Sc2ClF5 (space group Cmmm) by r2SCAN+rVV10 => shear modulus μ 23 GPa, E 60 GPa
AgPb4O4Cl (space group P4/n) by hybrid DFT (HSE06) => computed Eg^dir 3.42 eV
Lu2Co15Zn2 (space group R-3m) by DFT (r2SCAN) => net magnetization 1.29 μB/atom
NaRu2O4 (space group P-1) by r2SCAN+rVV10 => computed Eg^dir 0.16 eV